Relaxed structures from a DFT study of Cl on O's site next to Zn on Ga's site in Ga2O3 (C2/m)

They can include metastable forms and reference structures, such as a clean host or a free molecule. Learned potentials proposed many of the starting structures, and made any amorphous part.

A periodic cell (ClGa67O101Zn), relaxed in DD-r2SCAN (26.5% exact exchange):
170
Lattice="-3.3153 -4.5262 -11.2031 -1.3831 -12.0698 5.6015 -10.7797 6.0349 -5.6015" pbc="T T T"
Ga -13.411 1.51 -15.161
O -12.95 -4.526 -13.392
O -12.983 -1.497 -13.401
O -12.978 1.503 -13.393
Ga -10.089 -3.034 -12.83
Ga -10.096 -0.014 -12.845
O -9.095 -4.549 -12.568
O -9.108 -1.52 -12.555
Ga -13.298 -3.006 -12.254
Ga -13.289 -6.031 -12.233
Ga -13.313 0.002 -12.239
O -11.419 -6.03 -11.566
O -5.3 -4.496 -11.583
O -11.451 -2.983 -11.578
O -11.429 0.005 -11.562
O -7.277 -6.036 -10.997
O -13.462 -7.542 -10.846
O -13.468 -4.524 -10.846
O -7.374 -3.022 -10.836
O -13.474 -1.491 -10.849
Ga -11.585 -10.572 -10.158
Ga -5.504 -6.036 -10.182
Ga -5.492 -3.015 -10.179
Ga -11.592 -1.501 -10.169
Ga -11.593 1.506 -10.172
Ga -11.63 -7.574 -10.144
Zn -8.953 -6.036 -10.136
Ga -11.633 -4.496 -10.149
O -9.799 -7.664 -9.866
O -3.607 -6.032 -9.868
O -9.801 -4.409 -9.869
O -9.698 -1.499 -9.822
O -9.7 1.501 -9.838
Ga -8.708 -0.001 -9.554
Ga -8.71 -9.052 -9.535
Ga -8.711 -3.023 -9.542
O -11.934 -12.081 -9.003
O -11.996 -9.089 -8.997
O -5.781 -7.559 -9.024
O -11.957 -6.035 -9.011
O -5.783 -4.511 -9.027
O -12.002 -2.982 -9.001
O -5.84 -1.508 -9.014
O -11.944 0.007 -9.013
O -11.911 3.019 -9.028
Cl -7.979 -6.038 -8.006
O -8.245 -12.108 -7.787
O -8.263 -9.094 -7.756
O -8.262 -2.984 -7.764
O -8.235 0.025 -7.797
Ga -11.477 -9.071 -7.259
Ga -11.46 -6.037 -7.267
Ga -11.485 -3.004 -7.261
Ga -5.394 -1.5 -7.253
Ga -11.484 0.004 -7.253
Ga -11.458 3.013 -7.266
Ga -5.392 -13.582 -7.248
Ga -5.396 -10.569 -7.245
Ga -5.397 -7.555 -7.243
Ga -5.396 -4.51 -7.248
O -4.405 -12.074 -6.963
O -10.489 -10.576 -6.955
O -10.478 -7.556 -6.97
O -10.482 -4.517 -6.973
O -4.41 -3.006 -6.955
O -10.491 -1.501 -6.962
O -10.478 1.501 -6.98
O -10.473 4.521 -6.989
O -4.414 -9.061 -6.95
O -4.439 -6.032 -6.943
Ga -2.509 -3.015 -6.653
Ga -8.598 -13.609 -6.624
Ga -8.59 -10.621 -6.639
Ga -8.591 -1.459 -6.648
Ga -8.593 1.519 -6.628
Ga -8.641 -7.69 -6.494
Ga -8.645 -4.386 -6.502
O -6.716 -13.579 -5.958
O -12.8 -9.056 -5.968
O -12.784 -6.033 -5.972
O -6.721 -1.5 -5.96
O -6.72 -10.572 -5.947
O -6.726 -7.579 -5.926
O -6.727 -4.492 -5.932
O -6.718 1.511 -5.95
O -8.767 -6.034 -5.26
O -2.663 -1.503 -5.269
O -8.759 -12.078 -5.238
O -8.768 -9.093 -5.186
O -2.685 -4.519 -5.246
O -8.773 -2.981 -5.198
O -8.759 0.006 -5.248
O -8.761 3.011 -5.236
Ga -6.882 -12.074 -4.557
Ga -12.962 -7.544 -4.577
Ga -6.881 0.012 -4.569
Ga -6.864 -9.065 -4.529
Ga -6.881 -6.032 -4.54
Ga -6.867 -3.007 -4.547
Ga -6.891 3.011 -4.546
O -4.978 -15.077 -4.25
O -11.061 -7.549 -4.257
O -11.059 -4.524 -4.252
O -4.988 -12.065 -4.236
O -4.981 -9.048 -4.218
O -4.995 -6.033 -4.227
O -4.986 -3.015 -4.239
O -11.08 -1.501 -4.233
O -4.991 0.001 -4.249
O -11.065 1.497 -4.249
Ga -4.005 -13.573 -3.953
Ga -4.005 -4.526 -3.952
Ga -3.996 -1.505 -3.997
Ga -10.082 -0.001 -3.951
Ga -10.106 3.018 -3.961
Ga -4.004 -10.559 -3.944
Ga -10.116 -9.067 -3.913
Ga -3.996 -7.537 -3.939
Ga -10.093 -6.038 -3.945
Ga -10.114 -3.005 -3.917
O -7.218 -10.567 -3.397
O -7.234 -7.54 -3.398
O -7.227 -4.519 -3.396
O -7.243 -1.499 -3.43
O -7.226 1.5 -3.396
O -3.49 -1.511 -2.267
O -3.549 -13.575 -2.196
O -3.553 -10.555 -2.184
O -9.625 -9.049 -2.173
O -3.564 -7.531 -2.174
O -9.632 -6.044 -2.194
O -3.555 -4.529 -2.191
O -9.624 -3.014 -2.177
O -3.549 1.501 -2.197
Ga -6.806 -1.505 -1.68
Ga -6.77 -10.559 -1.634
Ga -6.777 -7.535 -1.634
Ga -6.774 -4.511 -1.624
O -5.785 -12.067 -1.36
O -5.792 -9.046 -1.357
O -11.854 -4.521 -1.382
O -5.784 -2.993 -1.369
O -5.796 -6.025 -1.349
Ga -3.851 -2.999 -1.081
Ga -3.847 -0.025 -1.083
Ga -3.884 -12.068 -1.047
Ga -3.895 -9.046 -1.034
Ga -9.973 -7.541 -1.022
Ga -3.904 -6.023 -1.018
Ga -9.971 -4.535 -1.04
O -2.019 -9.052 -0.356
O -2.025 -6.041 -0.355
O -8.129 -4.559 -0.367
O -1.989 -3.052 -0.377
O -8.103 -7.55 -0.346
O -4.056 -10.563 0.357
O -4.064 -7.549 0.368
O -10.15 -6.049 0.354
O -4.062 -4.525 0.371
Ga -2.182 -10.56 1.028
Ga -2.195 -7.542 1.044
Ga -2.183 -4.533 1.029
O -6.378 -9.062 1.366
O -6.378 -6.052 1.388
Ga -5.386 -10.564 1.644
Ga -5.393 -7.555 1.656
O -2.503 -12.069 2.173
O -2.518 -9.058 2.189
O -2.533 -6.038 2.197
Ga -2.053 -12.069 3.936

A periodic cell (ClGa67O101Zn, charge +2), relaxed in r2SCAN:
170
Lattice="-3.3555 -4.5596 -11.2827 -1.3864 -12.1589 5.6413 -10.8701 6.0794 -5.6413" pbc="T T T"
Ga -13.538 -1.509 -15.252
Ga -13.541 1.529 -15.256
O -13.063 -4.547 -13.49
O -13.079 -1.505 -13.485
O -13.075 1.525 -13.485
Ga -10.172 -3.051 -12.922
Ga -10.18 -0.012 -12.939
O -9.193 -4.594 -12.63
O -9.186 -1.528 -12.646
Ga -13.426 -6.062 -12.313
Ga -13.392 -3.03 -12.336
Ga -13.382 0.017 -12.321
O -5.342 -4.5 -11.707
O -11.518 -6.063 -11.638
O -11.53 -3.02 -11.641
O -11.516 -0.003 -11.637
O -7.334 -6.062 -11.103
O -13.587 -7.59 -10.931
O -13.592 -4.544 -10.937
O -7.442 -3.051 -10.929
O -13.593 -1.516 -10.94
Zn -9.115 -6.1 -10.433
Ga -5.516 -5.93 -10.392
Ga -5.553 -2.98 -10.254
Ga -11.699 -10.655 -10.224
Ga -11.749 -7.638 -10.208
Ga -11.726 -4.539 -10.21
Ga -11.672 -1.528 -10.244
Ga -11.688 1.515 -10.235
O -9.893 -7.715 -9.922
O -3.7 -6.085 -9.86
O -9.768 -1.539 -9.876
O -9.792 1.492 -9.885
O -9.863 -4.506 -9.849
Ga -8.811 -9.128 -9.583
Ga -8.773 -3.078 -9.606
Ga -8.779 -0.019 -9.62
O -12.054 -12.169 -9.062
O -12.113 -9.161 -9.06
O -12.092 -6.085 -9.079
O -5.853 -4.505 -9.116
O -12.105 -3.018 -9.065
O -5.923 -1.495 -9.072
O -12.06 -0.013 -9.092
O -12.014 3.037 -9.067
O -6.301 -7.205 -8.719
Cl -7.73 -6.405 -8.335
O -8.293 -12.198 -7.85
O -8.331 -9.168 -7.788
O -8.306 -3.06 -7.81
O -8.315 0.021 -7.844
Ga -5.446 -13.666 -7.304
Ga -5.482 -10.629 -7.324
Ga -11.574 -9.142 -7.314
Ga -11.567 -6.093 -7.334
Ga -5.437 -4.51 -7.326
Ga -11.565 -3.056 -7.32
Ga -5.444 -1.494 -7.306
Ga -11.545 -0.031 -7.347
Ga -11.556 3.032 -7.295
O -4.463 -9.105 -7.075
O -10.543 -7.608 -7.061
O -10.525 -4.588 -7.059
O -4.465 -12.134 -7.038
O -10.573 -10.652 -7
Ga -5.369 -7.564 -7.007
O -4.44 -6.024 -6.972
O -4.451 -3.01 -7.002
O -10.562 -1.544 -7.014
O -10.598 1.5 -6.982
O -10.585 4.557 -6.996
Ga -8.671 -13.707 -6.682
Ga -8.664 -10.719 -6.681
Ga -2.53 -3.028 -6.698
Ga -8.657 -1.474 -6.699
Ga -8.679 1.525 -6.662
Ga -8.753 -7.801 -6.479
Ga -8.731 -4.382 -6.48
O -6.777 -13.671 -6
O -6.782 -10.632 -5.983
O -12.893 -9.119 -5.998
O -12.883 -6.078 -6.021
O -6.81 -4.574 -6.02
O -6.787 -1.514 -6.002
O -6.787 1.523 -5.98
O -6.822 -7.616 -5.896
O -8.854 -6.082 -5.377
O -8.83 -12.168 -5.28
O -2.695 -4.546 -5.274
O -2.684 -1.518 -5.309
O -8.857 0.023 -5.277
O -8.854 3.033 -5.259
O -8.851 -9.18 -5.182
O -8.846 -2.982 -5.214
Ga -6.939 -12.148 -4.587
Ga -13.067 -7.608 -4.61
Ga -6.919 -3.015 -4.581
Ga -6.948 0.025 -4.6
Ga -6.957 3.036 -4.565
Ga -6.944 -9.139 -4.499
Ga -6.941 -6.074 -4.54
O -5.031 -15.184 -4.28
O -5.036 -12.153 -4.271
O -5.03 -9.103 -4.285
O -11.144 -7.608 -4.302
O -5.03 -6.087 -4.256
O -11.134 -4.544 -4.308
O -5.033 -3.049 -4.267
O -11.187 -1.492 -4.269
O -5.042 -0.006 -4.265
O -11.235 1.549 -4.212
Ga -4.043 -13.67 -3.978
Ga -4.049 -10.634 -3.982
Ga -4.011 -7.602 -3.955
Ga -10.184 -6.079 -3.988
Ga -4.03 -4.564 -3.978
Ga -4.032 -1.521 -4.035
Ga -10.191 0.023 -3.971
Ga -10.224 -9.147 -3.912
Ga -10.211 -3.004 -3.926
O -7.325 -1.502 -3.472
O -7.292 -10.65 -3.4
O -7.331 -7.582 -3.395
O -7.301 -4.544 -3.433
O -7.296 1.513 -3.411
O -3.5 -1.535 -2.291
O -3.567 -13.675 -2.213
O -3.579 -10.632 -2.214
O -9.722 -9.119 -2.166
O -3.584 -7.601 -2.19
O -9.72 -6.084 -2.222
O -3.578 -4.558 -2.19
O -9.687 -3.015 -2.187
O -3.572 1.519 -2.232
Ga -6.899 -1.505 -1.723
Ga -6.825 -10.634 -1.626
Ga -6.843 -7.586 -1.624
Ga -6.846 -4.534 -1.638
O -5.829 -12.15 -1.357
O -5.84 -9.105 -1.377
O -5.851 -6.056 -1.362
O -11.941 -4.533 -1.405
O -5.85 -2.997 -1.366
Ga -3.911 -12.157 -1.066
Ga -3.961 -6.096 -1.057
Ga -10.053 -4.559 -1.052
Ga -3.901 -3.015 -1.098
Ga -3.884 -0.007 -1.138
Ga -3.929 -9.13 -1.048
Ga -10.059 -7.591 -1.025
O -2.022 -9.135 -0.366
O -2.039 -6.126 -0.416
O -8.203 -4.593 -0.368
O -8.182 -7.603 -0.336
O -1.994 -3.065 -0.269
O -4.084 -10.641 0.346
O -4.093 -7.601 0.358
O -10.248 -6.098 0.356
O -4.071 -4.521 0.407
Ga -2.173 -4.708 0.863
Ga -2.192 -10.645 1.02
Ga -2.221 -7.639 1.048
O -6.428 -9.127 1.367
O -6.427 -6.1 1.394
Ga -5.431 -10.642 1.636
Ga -5.433 -7.615 1.666
O -2.515 -12.159 2.172
O -2.545 -9.137 2.201
O -2.572 -6.063 2.174
Ga -2.031 -12.14 3.929

A periodic cell (ClGa67O101Zn), relaxed in r2SCAN:
170
Lattice="-3.3555 -4.5596 -11.2827 -1.3864 -12.1589 5.6413 -10.8701 6.0794 -5.6413" pbc="T T T"
Ga -13.533 1.521 -15.266
O -13.059 -4.559 -13.487
O -13.091 -1.508 -13.495
O -13.086 1.514 -13.488
Ga -10.184 -3.056 -12.924
Ga -10.191 -0.014 -12.939
O -9.181 -4.58 -12.661
O -9.195 -1.532 -12.647
Ga -13.408 -6.075 -12.322
Ga -13.417 -3.029 -12.342
Ga -13.432 0.002 -12.327
O -5.355 -4.531 -11.663
O -11.554 -3.006 -11.658
O -11.523 -6.075 -11.645
O -11.532 0.004 -11.642
O -7.352 -6.081 -11.075
O -13.58 -7.598 -10.926
O -13.586 -4.557 -10.926
O -7.446 -3.046 -10.915
O -13.592 -1.503 -10.929
Ga -5.557 -6.08 -10.256
Ga -11.688 -10.65 -10.229
Ga -11.732 -7.629 -10.217
Zn -9.032 -6.081 -10.2
Ga -11.734 -4.53 -10.221
Ga -5.547 -3.037 -10.25
Ga -11.694 -1.511 -10.24
Ga -11.696 1.517 -10.243
O -9.885 -7.715 -9.933
O -3.647 -6.076 -9.935
O -9.887 -4.447 -9.935
O -9.786 -1.51 -9.89
O -9.787 1.513 -9.906
Ga -8.791 -9.118 -9.602
Ga -8.792 -3.046 -9.609
Ga -8.788 -0.001 -9.619
O -12.048 -12.17 -9.068
O -12.108 -9.156 -9.062
O -5.845 -7.614 -9.089
O -12.07 -6.079 -9.075
O -5.848 -4.544 -9.093
O -12.114 -3.005 -9.065
O -5.906 -1.519 -9.078
O -12.057 0.007 -9.078
O -12.024 3.041 -9.092
Cl -8.051 -6.083 -8.064
O -8.299 0.025 -7.852
O -8.309 -12.196 -7.842
O -8.329 -9.159 -7.812
O -8.328 -3.008 -7.82
Ga -5.443 -13.682 -7.302
Ga -5.447 -10.647 -7.299
Ga -11.575 -9.138 -7.313
Ga -5.448 -7.611 -7.297
Ga -11.559 -6.082 -7.322
Ga -5.447 -4.543 -7.302
Ga -11.583 -3.026 -7.315
Ga -5.445 -1.511 -7.307
Ga -11.582 0.004 -7.307
Ga -11.556 3.035 -7.319
O -4.448 -12.163 -7.015
O -10.579 -10.654 -7.007
O -4.458 -9.128 -7.001
O -10.569 -7.611 -7.023
O -4.482 -6.076 -6.995
O -10.573 -4.55 -7.025
O -4.453 -3.028 -7.007
O -10.581 -1.512 -7.013
O -10.568 1.513 -7.032
O -10.563 4.555 -7.041
Ga -8.673 -13.709 -6.673
Ga -8.665 -10.697 -6.689
Ga -2.538 -3.037 -6.701
Ga -8.666 -1.471 -6.697
Ga -8.668 1.529 -6.676
Ga -8.721 -4.421 -6.55
Ga -8.717 -7.744 -6.543
O -6.775 -13.68 -5.998
O -6.779 -10.65 -5.987
O -12.906 -9.123 -6.008
O -6.785 -7.634 -5.967
O -12.89 -6.078 -6.012
O -6.786 -4.526 -5.973
O -6.78 -1.511 -5.999
O -6.777 1.522 -5.99
O -8.834 -12.168 -5.278
O -8.843 -6.079 -5.299
O -2.713 -4.552 -5.285
O -2.692 -1.515 -5.309
O -8.834 0.006 -5.287
O -8.836 3.033 -5.276
O -8.843 -9.161 -5.226
O -8.847 -3.002 -5.237
Ga -6.941 -12.163 -4.588
Ga -6.923 -9.132 -4.56
Ga -13.068 -7.6 -4.608
Ga -6.939 -6.076 -4.573
Ga -6.926 -3.028 -4.577
Ga -6.94 0.011 -4.599
Ga -6.95 3.033 -4.577
O -5.022 -15.188 -4.278
O -5.032 -12.154 -4.264
O -11.152 -7.605 -4.286
O -5.039 -6.078 -4.255
O -11.15 -4.558 -4.281
O -5.03 -3.037 -4.267
O -11.17 -1.512 -4.261
O -5.035 0.001 -4.277
O -11.155 1.508 -4.277
O -5.025 -9.115 -4.247
Ga -4.041 -13.673 -3.979
Ga -4.04 -10.638 -3.97
Ga -4.032 -7.592 -3.965
Ga -10.177 -6.083 -3.97
Ga -4.041 -4.559 -3.978
Ga -4.032 -1.516 -4.022
Ga -10.165 -0.001 -3.977
Ga -10.188 3.04 -3.987
Ga -10.199 -9.133 -3.939
Ga -10.198 -3.028 -3.943
O -7.311 -1.51 -3.452
O -7.287 -10.644 -3.422
O -7.303 -7.596 -3.423
O -7.297 -4.553 -3.422
O -7.296 1.511 -3.421
O -3.511 -1.522 -2.283
O -3.57 -13.676 -2.211
O -3.573 -10.633 -2.199
O -9.693 -9.117 -2.188
O -3.586 -7.586 -2.189
O -9.7 -6.088 -2.209
O -3.575 -4.562 -2.207
O -9.692 -3.036 -2.193
O -3.568 1.513 -2.212
Ga -6.857 -1.516 -1.689
Ga -6.824 -10.637 -1.648
Ga -6.832 -7.591 -1.648
Ga -6.83 -4.545 -1.639
O -5.831 -12.156 -1.372
O -5.838 -9.113 -1.369
O -5.842 -6.07 -1.361
O -11.947 -4.555 -1.394
O -5.83 -3.018 -1.382
Ga -3.916 -12.157 -1.055
Ga -3.882 -3.022 -1.09
Ga -3.878 -0.025 -1.092
Ga -3.927 -9.112 -1.042
Ga -10.051 -7.598 -1.031
Ga -3.936 -6.068 -1.026
Ga -10.05 -4.569 -1.048
O -2.035 -9.119 -0.356
O -2.041 -6.085 -0.355
O -8.191 -4.591 -0.368
O -2.004 -3.072 -0.377
O -8.166 -7.606 -0.346
O -4.087 -10.641 0.357
O -4.095 -7.604 0.368
O -10.228 -6.093 0.355
O -4.093 -4.557 0.371
Ga -2.198 -10.638 1.036
Ga -2.198 -4.567 1.038
Ga -2.21 -7.597 1.053
O -6.425 -9.129 1.379
O -6.426 -6.096 1.4
Ga -5.426 -10.642 1.658
Ga -5.433 -7.61 1.67
O -2.53 -12.158 2.189
O -2.544 -9.125 2.205
O -2.559 -6.082 2.212
Ga -2.064 -12.159 3.962

A periodic cell (ClGa67O101Zn, charge +2), relaxed in HSEsol:
170
Lattice="-3.3306 -4.5281 -11.1936 -1.3762 -12.0749 5.5968 -10.7897 6.0374 -5.5968" pbc="T T T"
Ga -13.438 -1.498 -15.133
Ga -13.441 1.518 -15.137
O -12.968 -4.517 -13.382
O -12.985 -1.495 -13.378
O -12.981 1.515 -13.378
Ga -10.095 -3.031 -12.817
Ga -10.103 -0.011 -12.836
O -9.125 -4.565 -12.526
O -9.117 -1.518 -12.543
Ga -13.326 -6.02 -12.214
Ga -13.293 -3.01 -12.238
Ga -13.282 0.017 -12.223
O -5.304 -4.468 -11.614
O -11.433 -6.022 -11.545
O -11.445 -2.999 -11.549
O -11.43 -0.003 -11.545
O -7.277 -6.023 -11.011
O -13.491 -4.513 -10.851
O -13.492 -1.505 -10.854
O -13.487 -7.538 -10.845
O -7.387 -3.031 -10.842
Zn -9.05 -6.056 -10.356
Ga -5.476 -5.889 -10.31
Ga -5.514 -2.961 -10.172
Ga -11.587 -1.518 -10.165
Ga -11.603 1.505 -10.155
Ga -11.613 -10.58 -10.145
Ga -11.663 -7.584 -10.128
Ga -11.641 -4.507 -10.13
O -9.82 -7.659 -9.845
O -3.673 -6.043 -9.783
O -9.793 -4.474 -9.772
O -9.696 -1.529 -9.799
O -9.721 1.481 -9.809
Ga -8.746 -9.063 -9.509
Ga -8.709 -3.058 -9.53
Ga -8.715 -0.02 -9.546
O -11.961 -12.084 -8.991
O -12.021 -9.097 -8.989
O -12.003 -6.043 -9.009
O -5.812 -4.477 -9.043
O -12.015 -2.996 -8.994
O -5.876 -1.486 -9.001
O -11.968 -0.013 -9.022
O -11.921 3.016 -8.995
O -6.263 -7.142 -8.641
Cl -7.666 -6.368 -8.271
O -8.234 -12.113 -7.788
O -8.257 0.021 -7.782
O -8.27 -9.102 -7.727
O -8.248 -3.039 -7.746
Ga -5.439 -10.556 -7.266
Ga -11.488 -9.078 -7.255
Ga -11.481 -6.051 -7.276
Ga -5.395 -4.48 -7.265
Ga -11.479 -3.036 -7.262
Ga -11.457 -0.032 -7.289
Ga -5.405 -13.572 -7.244
Ga -5.402 -1.485 -7.247
Ga -11.47 3.011 -7.234
O -4.431 -12.05 -6.981
O -4.429 -9.042 -7.019
O -10.464 -7.554 -7.004
Ga -5.327 -7.511 -6.951
O -10.447 -4.557 -7.003
O -10.483 -1.535 -6.957
O -10.493 -10.577 -6.943
O -4.405 -5.982 -6.914
O -4.418 -2.991 -6.944
O -10.519 1.489 -6.924
O -10.506 4.526 -6.937
Ga -8.606 -13.612 -6.629
Ga -8.599 -10.644 -6.628
Ga -2.51 -3.008 -6.643
Ga -8.592 -1.464 -6.646
Ga -8.614 1.515 -6.609
Ga -8.687 -7.747 -6.427
Ga -8.666 -4.351 -6.426
O -6.728 -13.576 -5.953
O -12.798 -9.056 -5.95
O -12.789 -6.036 -5.974
O -6.761 -4.544 -5.974
O -6.737 -1.505 -5.955
O -6.732 -10.557 -5.937
O -6.773 -7.561 -5.852
O -6.738 1.513 -5.933
O -8.788 -6.039 -5.337
O -2.663 -1.508 -5.266
O -8.763 -12.084 -5.239
O -2.674 -4.514 -5.232
O -8.779 -2.96 -5.17
O -8.79 0.023 -5.236
O -8.786 3.012 -5.218
O -8.784 -9.118 -5.142
Ga -6.889 -12.065 -4.552
Ga -12.97 -7.556 -4.575
Ga -6.897 0.026 -4.566
Ga -6.893 -9.077 -4.465
Ga -6.89 -6.032 -4.506
Ga -6.868 -2.994 -4.547
Ga -6.906 3.015 -4.531
O -4.993 -9.04 -4.256
O -11.062 -7.556 -4.271
O -11.052 -4.512 -4.277
O -4.996 -15.081 -4.247
O -4.999 -12.069 -4.24
O -4.994 -6.046 -4.226
O -4.996 -3.028 -4.234
O -11.105 -1.481 -4.237
O -5.005 -0.006 -4.233
O -11.151 1.538 -4.179
Ga -4.02 -10.561 -3.952
Ga -10.109 -6.037 -3.96
Ga -4.003 -1.511 -4.003
Ga -4.015 -13.577 -3.948
Ga -10.15 -9.084 -3.883
Ga -3.982 -7.549 -3.926
Ga -4.001 -4.533 -3.948
Ga -10.138 -2.982 -3.895
Ga -10.115 0.023 -3.941
O -7.234 -10.578 -3.374
O -7.274 -7.53 -3.371
O -7.243 -4.512 -3.407
O -7.269 -1.491 -3.448
O -7.237 1.502 -3.384
O -3.478 -1.524 -2.27
O -3.544 -13.581 -2.195
O -3.557 -10.559 -2.196
O -3.561 -7.549 -2.172
O -9.652 -6.042 -2.205
O -3.556 -4.527 -2.171
O -9.618 -2.995 -2.168
O -3.551 1.508 -2.214
O -9.655 -9.056 -2.148
Ga -6.851 -1.495 -1.711
Ga -6.773 -10.561 -1.612
Ga -6.792 -7.534 -1.611
Ga -6.794 -4.501 -1.623
O -5.796 -9.041 -1.365
O -11.852 -4.502 -1.392
O -5.807 -2.974 -1.351
O -5.785 -12.066 -1.344
O -5.808 -6.014 -1.35
Ga -3.881 -12.073 -1.056
Ga -3.873 -2.995 -1.087
Ga -3.856 -0.007 -1.126
Ga -3.899 -9.067 -1.039
Ga -9.984 -7.538 -1.016
Ga -3.932 -6.054 -1.048
Ga -9.978 -4.527 -1.042
O -2.009 -9.072 -0.363
O -2.024 -6.086 -0.415
O -8.143 -4.561 -0.365
O -8.122 -7.55 -0.334
O -1.98 -3.044 -0.265
O -4.053 -10.568 0.344
O -4.062 -7.547 0.355
O -10.171 -6.055 0.353
O -4.039 -4.489 0.403
Ga -2.155 -4.678 0.851
Ga -2.176 -10.572 1.011
Ga -2.205 -7.586 1.039
O -6.381 -9.063 1.353
O -6.38 -6.057 1.381
Ga -5.392 -10.568 1.622
Ga -5.394 -7.561 1.651
O -2.492 -12.076 2.154
O -2.522 -9.075 2.183
O -2.549 -6.021 2.154
Ga -2.015 -12.056 3.899

A periodic cell (ClGa67O101Zn, charge +1, net moment 1 μB), relaxed in HSEsol:
170
Lattice="-3.3306 -4.5281 -11.1936 -1.3762 -12.0749 5.5968 -10.7897 6.0374 -5.5968" pbc="T T T"
Ga -13.416 1.509 -15.144
O -12.975 -4.526 -13.377
O -12.992 -1.5 -13.385
O -12.983 1.504 -13.377
Ga -10.15 -2.99 -12.819
Ga -10.115 0.001 -12.836
O -9.132 -1.513 -12.536
O -9.183 -4.525 -12.342
Ga -13.339 -6.037 -12.235
Ga -13.349 -3.002 -12.25
Ga -13.329 0.003 -12.228
O -5.287 -4.496 -11.573
O -11.495 -2.993 -11.563
O -11.466 -6.025 -11.55
O -11.446 -0.002 -11.547
O -7.27 -6.029 -10.986
O -13.479 -7.535 -10.837
O -13.525 -4.525 -10.843
O -7.357 -3.024 -10.838
O -13.491 -1.502 -10.834
Ga -5.494 -6.04 -10.167
Ga -11.711 -4.512 -10.193
Ga -5.475 -3.012 -10.168
Ga -11.608 -1.497 -10.163
Ga -11.614 1.509 -10.159
Ga -11.601 -10.579 -10.15
Ga -11.653 -7.588 -10.137
Zn -8.904 -6.132 -10.097
O -9.729 -4.414 -10.119
O -3.607 -6.033 -9.856
O -9.821 -7.691 -9.844
O -9.701 -1.504 -9.825
O -9.721 1.508 -9.828
Ga -8.719 -9.079 -9.525
Ga -8.656 -2.972 -9.545
Ga -8.727 0.012 -9.543
O -11.956 -12.088 -8.996
O -12.023 -9.093 -8.989
O -5.806 -7.556 -9.019
O -11.905 -6.014 -9.021
O -5.795 -4.509 -9.023
O -11.924 -3.024 -9.016
O -5.869 -1.515 -9.006
O -11.956 -0.002 -9.006
O -11.939 3.023 -9.016
Cl -7.987 -6.021 -8.008
O -8.251 -12.112 -7.784
O -8.291 -3.001 -7.77
O -8.242 0.019 -7.788
O -8.264 -9.094 -7.749
Ga -11.491 -9.07 -7.253
Ga -11.469 -6.039 -7.255
Ga -11.46 3.013 -7.259
Ga -5.425 -10.57 -7.245
Ga -5.417 -7.55 -7.239
Ga -5.395 -4.509 -7.243
Ga -11.488 -3.009 -7.248
Ga -5.401 -1.5 -7.248
Ga -11.494 0.004 -7.244
O -4.431 -12.076 -6.964
O -10.487 -7.556 -6.969
O -10.467 -4.522 -7.022
O -10.501 -1.503 -6.955
O -10.485 1.499 -6.973
O -10.47 4.518 -6.983
O -10.498 -10.573 -6.949
O -4.443 -9.061 -6.947
O -4.445 -6.035 -6.937
O -4.412 -3.003 -6.95
Ga -8.606 -13.605 -6.627
Ga -8.602 -10.622 -6.635
Ga -2.511 -3.013 -6.649
Ga -8.607 -1.459 -6.637
Ga -8.602 1.519 -6.622
Ga -8.654 -7.693 -6.49
Ga -8.651 -4.394 -6.474
O -6.727 -13.589 -5.956
O -12.811 -9.056 -5.957
O -12.793 -6.03 -5.968
O -6.734 -1.506 -5.952
O -6.74 -10.576 -5.937
O -6.749 -7.567 -5.927
O -6.736 -4.49 -5.931
O -6.726 1.507 -5.937
O -8.779 -6.028 -5.263
O -2.669 -1.499 -5.267
O -8.773 -12.088 -5.238
O -8.782 -9.096 -5.184
O -2.689 -4.524 -5.243
O -8.777 -2.971 -5.194
O -8.767 0.004 -5.239
O -8.761 3.006 -5.23
Ga -6.902 -12.08 -4.553
Ga -12.971 -7.548 -4.571
Ga -6.891 0.013 -4.576
Ga -6.889 -9.067 -4.523
Ga -6.89 -6.031 -4.537
Ga -6.868 -3.004 -4.54
Ga -6.895 3.016 -4.546
O -11.071 -7.549 -4.256
O -11.063 -4.524 -4.274
O -4.97 -15.085 -4.245
O -5.011 -12.078 -4.229
O -5.008 -9.044 -4.218
O -5.006 -6.032 -4.226
O -4.99 -3.016 -4.236
O -11.094 -1.501 -4.23
O -5.011 -0.001 -4.21
O -11.077 1.501 -4.244
Ga -4.011 -4.529 -3.953
Ga -4.003 -1.505 -3.999
Ga -10.107 3.017 -3.956
Ga -4.011 -13.576 -3.946
Ga -4.051 -10.562 -3.938
Ga -10.127 -9.066 -3.906
Ga -4.016 -7.537 -3.938
Ga -10.102 -6.039 -3.941
Ga -10.128 -3.004 -3.914
Ga -10.099 0.001 -3.946
O -7.236 -10.574 -3.394
O -7.255 -7.537 -3.399
O -7.235 -4.512 -3.394
O -7.229 -1.484 -3.41
O -7.225 1.492 -3.387
O -3.536 -1.493 -2.255
O -3.533 -13.573 -2.194
O -3.547 -10.559 -2.191
O -9.618 -9.057 -2.17
O -3.548 -7.539 -2.181
O -9.628 -6.043 -2.195
O -3.555 -4.528 -2.192
O -9.619 -3.01 -2.178
O -3.591 1.49 -2.19
Ga -6.838 -1.521 -1.658
Ga -6.775 -10.562 -1.634
Ga -6.779 -7.538 -1.638
Ga -6.77 -4.514 -1.623
O -5.793 -9.05 -1.362
O -5.793 -6.029 -1.352
O -11.847 -4.515 -1.389
O -5.79 -12.071 -1.347
O -5.792 -2.984 -1.344
Ga -3.844 -3.004 -1.082
Ga -3.792 -0.019 -1.058
Ga -3.885 -12.069 -1.048
Ga -3.897 -9.05 -1.039
Ga -9.966 -7.546 -1.024
Ga -3.901 -6.029 -1.024
Ga -9.968 -4.537 -1.042
O -2.018 -9.061 -0.362
O -2.028 -6.041 -0.354
O -8.128 -4.553 -0.365
O -1.987 -3.047 -0.377
O -8.102 -7.553 -0.344
O -10.144 -6.049 0.347
O -4.057 -10.57 0.351
O -4.062 -7.556 0.357
O -4.063 -4.52 0.364
Ga -2.182 -10.565 1.024
Ga -2.198 -7.544 1.041
Ga -2.184 -4.533 1.027
O -6.378 -9.069 1.364
O -6.38 -6.064 1.385
Ga -5.388 -10.571 1.634
Ga -5.39 -7.565 1.649
O -2.506 -12.072 2.172
O -2.529 -9.065 2.18
O -2.549 -6.038 2.188
Ga -2.017 -12.075 3.927
Ga -2.076 -9.061 3.944
